initially clean w-ZnO(10-10) after exchanging 6.0 O per nm² for 2 Cl each, 1.34 nm² cell | r²SCAN+rVV10 (remark: from a provisional projection) | mean Cl-Zn ICOHP (added Cl bonded to 2 Zn): -1.78 eV | mean Cl-Zn bond order ICOBI (added Cl bonded to 2 Zn): 0.26